First-principles data

formula, system, theory, remark, "200 °C forward rate constant, log10(k/s⁻¹)", "300 °C forward rate constant, log10(k/s⁻¹)", "400 °C forward rate constant, log10(k/s⁻¹)"
"detachment of the CCHCHCHCH ring from Ir(cyclo[CCHCHCHCH])(CO)2* on Ir(211), with the ring and Ir(CO)2 both remaining adsorbed", -, harmonic transition-state theory on RPBE//rev-vdW-DF2, "an adsorbate's ring lies on the surface, and has nearly left its metal; no saddle, and the path may rise further", 8.4, 9.1, 9.6
surface reaction Rh(hfac)(CO)2* -> Rh(hfac)(CO)* + CO* over the (111) facet of Rh precovered with 7.6 O per nm², "1.57 nm² cell, hfac: hexafluoroacetylacetonate", harmonic transition-state theory on RPBE//rev-vdW-DF2, "the layer rearranges into a higher form than its reference, and a lower one may exist; the layer has a lower arrangement that the search missed; the search may have missed a lower arrangement of the layer; may be too fast, as any rise to the separated fragments isn't counted; the reactant is unbound in this method, so this means little", 6.6, 7.8, 8.6